Calculated properties

The (110) surface of MgZr2Mo in P4/mmm (4.8 Å film) was studied in HSE12s (remark: doubtful: it includes the strain energy of another functional's geometry), where its γ_surf equals 1.68 J/m2.
Within PBEsol, a neutral silicon vacancy (V(Si)) (next to 3 Rh, 1 Si and 5 Y) in Y2RhSi2 in #12 (30-atom cell) is found to have a N(E) within ~0.4 eV of EF of 0.622 states/eV per atom.